Crystal & Space group & Case & Functional & Remark & Result \\
\hline
4H-SiC & P6$_3$mc, no. 186 & boron-germanium pair (B$_{Si}$–Ge$_{Si}$), 4H polytype, charge -1, on the Si site with 4 C at 1.89 to 1.90 Å, atom: Ge with 4 C at 1.96 to 1.98 Å, part of the defect & PBEsol ΔSCF on r²SCAN geometries & such values missed their lab check & core-level Ge 2p binding-energy shift (relative to Ge on Si's site at charge 0) -0.49 eV \\
ordered Mg$_{0.5}$Zn$_{0.5}$O & Pmc2$_1$, no. 26 & sodium interstitial defect (Na$_{i}$), ordered alloy & DD-RSH-CAM + a hydrogenic model with r²SCAN's band mass & a lower state may be missing; the host's gap may be too wide; this method missed its lab check & transition level above valence band (+1/0) 5.65 eV; transition level below conduction band (+1/0) 0.08 eV \\